Calculated properties

According to PBEsol ΔSCF on r2SCAN geometries, Ta in an interstitial position in 4H-SiC [P63mc] (4H polytype, charge +1, atom: Ta with 6 C at 2.12 to 2.47 Å and 6 Si at 2.26 to 2.65 Å, part of the defect) (remark: such values missed their lab check, which had only other elements; the frozen core may make Ta's shifts 10 to 20% too large) has a core-level Ta 4f binding-energy shift (relative to Ta on Si's site at charge +1) of -2.27 eV.
According to PBEsol on HSE06 geometries, C on O's site in monoclinic HfO2 [P21/c] (charge +1, spin 1/2, on the O site with 3 Hf at a mean 2.08 Å, about C1 symmetry, nucleus: O with 1 C at 1.46 Å and 3 Hf at 2.20 to 2.22 Å, 1.46 Å from the atom with the most spin) has an isotropic ¹⁷O hyperfine coupling a of -5.18 MHz, an axial ¹⁷O hyperfine coupling b (A∥ = a + 2b) of -11.6 MHz, a quadrupole coupling eQVzz/h of ¹⁷O of -6.95 MHz and a net spin on the atom (in its Voronoi cell) of 0.073 electrons.
According to rev-vdW-DF2 on r2SCAN+rVV10 geometries, single Sr atom on freestanding pristine monolayer 1H-MoSe2 (remark: the same calculation in r2SCAN+rVV10 missed its lab check) has a binding energy (at its deepest site, against the free atom, positive if bound) of 1.00 eV and an energy relative to the free atom (at the transition state for passing through) of 4.11 eV.
At the HSE06 + Boltzmann transport with a constant mean free path level, GaPd [P213] (DFT-r2SCAN optimised crystal structure) (remark: not checked against measurements) shows a transverse orbital magnetoresistance Δρ/ρ (averaged over three axes, with field times mean free path at 100 T nm) of 1.7 %, a transverse orbital magnetoresistance Δρ/ρ (averaged over three axes, with field times mean free path at 1000 T nm) of 64 %, a longitudinal orbital magnetoresistance Δρ/ρ (averaged over three axes, with field times mean free path at 100 T nm) of 0.71 % and a longitudinal orbital magnetoresistance Δρ/ρ (averaged over three axes, with field times mean free path at 1000 T nm) of 16 %.
According to HSE06 ΔSCF on r2SCAN+rVV10 geometries, a C atom (in CH2O; bonded to 2 H and O, and to N of the surface) of reacted HCHO (turned into CH4NO (with NH2 from the slab, on Si)) on (0001) face of beta-Si3N4 bearing 6.0 NH2 and 6.0 NH species per square nanometre (adsorption density 0.67 nm⁻²) (remark: its lab check passed, but had no case like this; other products may be lower) has a core-level C 1s binding energy (from the vacuum level of the adsorbate-free surface, calibrated to one measured line) of 291.44 eV.
According to DFT (LDA), Mg-substituted perovskite BaTiO3 (1 Mg on Ba sites per 8 formula units) (P4mm phase, no external stress, a ≤ b ≤ c in pseudocubic notation) (remark: not checked against measurements; the cell is polar, so this may be a frozen ferroelectric's response; includes local shifts around the defects) has an ionic polarization from formal charges of 32.3 μC/cm².
According to r2SCAN+rVV10, one Ne atom on free-standing pristine monolayer 1T-HfS2 (remark: bonds of the sheet break open; may not be converged) has a zero-point correction to the energy relative to the free gas (at the transition state for passing through) of 0.037 eV.
At the DFT-r2SCAN level, an O atom (bonded to 3 In; to 4 In without the defect; 2.99 Å from the defect) at interstitial H (charge -1; as a hydroxyl; nearest metals Ga at 2.4 Å, Ga at 2.6 Å, Zn at 2.6 Å, In at 2.7 Å and In at 2.8 Å) in amorphous In-Ga-Zn oxide (In:Ga:Zn = 5:1:3) (remark: such values missed their lab check; a learned potential made the glass; it may ionize in a larger cell; metals trap two of the electrons, and in HSE06 such forms are almost never as stable as charge +1; includes a lasting rearrangement of the glass) shows a quadrupole coupling C_Q of ¹⁷O of 6.09 MHz and a field-gradient asymmetry η of 0.18.